Computed values

Crystal	Symmetry	Case	Theory	Remark	Result	observed
3R-NbSe2	R3m	-1.5% uniaxial strain along [11-20]	HSE06+D3(BJ)	without LO-TO splitting	highest optical phonon frequency at Γ 308 cm^-1	-
Sc4TiC4	I4/m	-	OFR2	-	density of states within about 0.2 eV of the Fermi energy 0.662 states/eV per atom	-
tetragonal SnHg4Se5	I-4, no. 82	at the lattice parameters of SnCd4Se5	DFT-PBEsol	without LO-TO splitting	highest optical phonon frequency at Γ 174 cm^-1	-
cubic LiRh2Ge	Fm-3m, no. 225	-	hybrid DFT (HSE06)	-	density of states within about 0.2 eV of the Fermi energy 0.199 states/eV per atom; ⟨vF⟩ 10.81 10⁵ m/s	-
ZnSiO3	Amm2	-	MACE-MPA-0+D3(BJ) (machine-learned potential)	-	heat of formation -2.34 eV/atom	ZnSiO3 (phase not stated): formation enthalpy -1263 kJ/mol, or -2.6171 eV/atom (298 K)
monoclinic Cs4Au2HCl	P2/m, no. 10	-	HISS	-	harmonic mean of the directional hole effective masses 0.722 m_e; shear modulus (VRH average) 5.10 GPa; VRH Young's modulus 13.01 GPa; ν_VRH 0.276; longitudinal sound velocity vl (polycrystalline) 1.909 km s⁻¹; polycrystalline transverse sound velocity 1.061 km s⁻¹	-
orthorhombic K3H2F	Immm, no. 71	-	DFT (r2SCAN)	-	harmonic mean of the directional hole effective masses 1.847 m_e	-
rhombohedral RhPt	R-3m, no. 166	-	DFT (LDA)	-	calculated bandgap energy 0.00 eV	-
tetragonal LaNi2Ga2	I4/mmm, no. 139	-	r2SCAN+rVV10	-	density of states within about 0.2 eV of the Fermi energy 0.850 states/eV per atom	-
rhombohedral BaIr	R-3m, no. 166	-	DFT (r2SCAN)	-	density of states within about 0.2 eV of the Fermi energy 1.329 states/eV per atom; ⟨vF⟩ 2.866 10⁵ m/s; direction-averaged ωp 3.024 eV; in-plane Drude plasma frequency 3.536 eV; ρ × λ (directional average) 17.35 10⁻¹⁶ Ω m²; basal-plane ρλ 12.20 10⁻¹⁶ Ω m²	-
rhombohedral K4ZnSb2	R-3m, no. 166	-	DFT-PBEsol	-	heat of formation -0.40 eV/atom	-
D022 niobium trialuminide	I4/mmm, no. 139	uniaxial [100] strain of -1%	DFT (r2SCAN)	-	unit-cell edge length c 8.588 angstrom; D_calc 4.603 g/cm3; average nearest-neighbor distance ⟨dNN⟩ 2.702 angstrom; shortest Nb nearest-neighbour distance 2.702 angstrom; longest center-to-vertex distance in the Nb coordination polyhedron 2.884 angstrom; average transverse strain 0.237 %	unstrained NbAl3 (DO22, I4/mmm): density 4.5 g/cm³ (approximate); unstrained NbAl3 (D0_22, I4/mmm): a = 3.841, c = 8.609 Å